amorphous Ga-Zn oxide (Ga:Zn = 2:1), Ga atom (bonded to 4 O; 2.53 Å from the defect) at interstitial H (charge -1; as a hydroxyl; nearest metals Ga at 2.5 Å, Zn at 2.5 Å, Ga at 2.5 Å, Ga at 2.7 Å and Ga at 2.8 Å) by HSE06 on r2SCAN geometries (remark: such values missed their lab check; a learned potential made the glass; metals trap two of the electrons) => quadrupole coupling C_Q of ⁷¹Ga 27.1 MHz
non-crystalline In–Ga–Zn oxide with [In]:[Ga]:[Zn] = 5:1:6, Ga atom (bonded to 4 O; 2.77 Å from the defect) at interstitial H (charge -1; as a hydroxyl; nearest metals Zn at 2.6 Å, In at 2.7 Å, Ga at 2.8 Å, In at 2.9 Å and In at 2.9 Å) by r²SCAN (remark: such values missed their lab check; a learned potential made the glass; it may ionize in a larger cell; metals trap two of the electrons, and in HSE06 such forms are almost never as stable as charge +1) => quadrupole coupling C_Q of ⁷¹Ga 13.7 MHz, field-gradient asymmetry η 0.76
non-crystalline In–Ga–Zn oxide with [In]:[Ga]:[Zn] = 3:2:1, Ga atom (bonded to 5 O; 2.93 Å from the defect) at interstitial H (charge +1; as a hydroxyl; nearest metals Ga at 2.5 Å, In at 2.6 Å, Ga at 2.6 Å, In at 2.7 Å and In at 2.8 Å) by r²SCAN (remark: such values missed their lab check; a learned potential made the glass) => quadrupole coupling C_Q of ⁷¹Ga 19.0 MHz, field-gradient asymmetry η 0.54
amorphous Ga-Zn-O with Ga:Zn = 5:1, Ga atom (bonded to 4 O; 3.91 Å from the defect) at interstitial H (charge +1; as a hydroxyl; nearest metals Ga at 2.3 Å, Ga at 2.4 Å, Ga at 2.6 Å, Zn at 2.6 Å and Ga at 3.1 Å) by r²SCAN (remark: such values missed their lab check; a learned potential made the glass) => quadrupole coupling C_Q of ⁷¹Ga -18.1 MHz, field-gradient asymmetry η 0.59
non-crystalline In–Ga–Zn oxide with [In]:[Ga]:[Zn] = 1:4:1, Ga atom (bonded to 5 O; 2.92 Å from the defect) at interstitial H (charge -1; as a hydroxyl; nearest metals Ga at 2.3 Å, Ga at 2.5 Å, Ga at 2.5 Å, Ga at 2.9 Å and In at 3.3 Å) by r²SCAN (remark: such values missed their lab check; a learned potential made the glass; metals trap two of the electrons, and in HSE06 such forms are almost never as stable as charge +1; includes a lasting rearrangement of the glass) => quadrupole coupling C_Q of ⁷¹Ga -19.9 MHz, field-gradient asymmetry η 0.30
amorphous Ga₂O₃ (a-Ga₂O₃), Ga atom (bonded to 4 O at 1.81 to 1.94 Å), pristine, quenched model 7 by r2SCAN with semicore states (remark: such values missed their lab check; a learned potential made the glass) => quadrupole coupling C_Q of ⁷¹Ga 15.8 MHz
amorphous In-Ga oxide (In:Ga = 1:5), Ga atom (bonded to 5 O; 3.87 Å from the defect) at an O vacancy holding two H (charge 0; as two H on metals; the missing O was bonded to 1 In and 2 Ga; nearest metals Ga at 2.0 Å, In at 2.0 Å, Ga at 2.4 Å, Ga at 3.0 Å and Ga at 3.2 Å) by r²SCAN (remark: such values missed their lab check; a learned potential made the glass) => quadrupole coupling C_Q of ⁷¹Ga 11.7 MHz, field-gradient asymmetry η 0.69
amorphous In-Ga oxide (In:Ga = 1:1), Ga atom (bonded to 5 O at 1.86 to 2.08 Å) (the lower in coupling of 2 such), defect-free, quenched sample 6 by r2SCAN with semicore states (remark: such values missed their lab check; a learned potential made the glass) => quadrupole coupling C_Q of ⁷¹Ga -12.9 MHz
amorphous In-Ga oxide (In:Ga = 1:2), Ga atom (bonded to 4 O; to 5 O without the defect; 3.68 Å from the defect) at interstitial H (charge -1; as H on metal; nearest metals Ga at 1.6 Å, In at 2.5 Å, Ga at 2.7 Å, Ga at 2.8 Å and In at 3.5 Å) by HSE06 on r2SCAN geometries (remark: such values missed their lab check; a learned potential made the glass; usually not the lowest form at this charge; includes a lasting rearrangement of the glass) => quadrupole coupling C_Q of ⁷¹Ga 14.0 MHz
amorphous Ga-Zn-O with Ga:Zn = 1:1, Ga atom (bonded to 5 O; 3.29 Å from the defect) at an O vacancy (charge +2; the missing O was bonded to 4 Zn; nearest metals Zn at 1.8 Å, Zn at 2.1 Å, Zn at 2.4 Å, Zn at 2.5 Å and Ga at 3.0 Å) by r²SCAN (remark: such values missed their lab check; a learned potential made the glass) => quadrupole coupling C_Q of ⁷¹Ga 6.3 MHz, field-gradient asymmetry η 0.83
amorphous In-Ga-Zn oxide (In:Ga:Zn = 1:2:1), Ga atom (bonded to 4 O; 3.96 Å from the defect) at interstitial H (charge -1; as a hydroxyl; nearest metals Zn at 2.3 Å, Zn at 2.4 Å, Zn at 2.6 Å, Ga at 2.8 Å and Ga at 3.5 Å) by LAK on r2SCAN geometries (remark: such values missed their lab check; a learned potential made the glass; metals trap two of the electrons, and in HSE06 such forms are almost never as stable as charge +1; includes a lasting rearrangement of the glass) => quadrupole coupling C_Q of ⁷¹Ga 24.3 MHz
non-crystalline In–Ga–Zn oxide with [In]:[Ga]:[Zn] = 1:1:2, Ga atom (neighbours O at 1.87, 1.89, 1.91 and 2.17 Å; H at 1.69 Å; nearest metal Zn at 2.93 Å; 1.69 Å from the defect) at an O vacancy with one H 2.4 Å away (charge -1; as H on metal; the missing O was bonded to 1 In, 1 Ga and 2 Zn; the metals nearest to the vacant site are Zn at 1.5 Å, Zn at 1.6 Å, In at 2.0 Å, Ga at 3.0 Å and Ga at 3.6 Å) by HSE06 on r2SCAN geometries (remark: such values missed their lab check; a learned potential made the glass; it may ionize in a larger cell; metals trap two of the electrons, and in HSE06 such forms are almost never as stable as charge +1; includes a lasting rearrangement of the glass) => quadrupole coupling C_Q of ⁷¹Ga 15.7 MHz, field-gradient asymmetry η 0.58
non-crystalline In–Ga–Zn oxide with [In]:[Ga]:[Zn] = 3:1:1, Ga atom (bonded to 4 O; to 5 O without the defect; 2.44 Å from the defect) at interstitial H (charge -1; as H on metal; nearest metals In at 1.7 Å, Ga at 2.4 Å, Ga at 2.9 Å, In at 2.9 Å and In at 3.2 Å) by HSE06 on r2SCAN geometries (remark: such values missed their lab check; a learned potential made the glass; usually not the lowest form at this charge) => quadrupole coupling C_Q of ⁷¹Ga 30.0 MHz
amorphous Ga-Zn-O with Ga:Zn = 1:2, Ga atom (bonded to 4 O; 2.99 Å from the defect) at an O vacancy (charge +2; the missing O was bonded to 3 Zn; nearest metals Zn at 1.8 Å, Zn at 1.9 Å, Ga at 3.0 Å, Ga at 3.1 Å and Ga at 3.2 Å) by r²SCAN (remark: such values missed their lab check; a learned potential made the glass; includes a lasting rearrangement of the glass) => quadrupole coupling C_Q of ⁷¹Ga 26.2 MHz, field-gradient asymmetry η 0.46
non-crystalline In–Ga–Zn oxide with [In]:[Ga]:[Zn] = 2:1:2, Ga atom (bonded to 4 O; to 5 O without the defect; 2.14 Å from the defect) at an O vacancy (charge 0; the missing O was bonded to 2 In and 1 Ga; nearest metals In at 1.5 Å, In at 2.0 Å, Ga at 2.1 Å, Ga at 3.2 Å and Zn at 3.4 Å) by r²SCAN (remark: such values missed their lab check; a learned potential made the glass) => quadrupole coupling C_Q of ⁷¹Ga 19.0 MHz, field-gradient asymmetry η 0.55
non-crystalline In–Ga–Zn oxide with [In]:[Ga]:[Zn] = 2:3:1, Ga atom (bonded to 5 O at 1.82 to 2.08 Å), pristine, quenched model 5 by LAK on r2SCAN geometries (remark: such values missed their lab check; a learned potential made the glass) => quadrupole coupling C_Q of ⁷¹Ga 18.6 MHz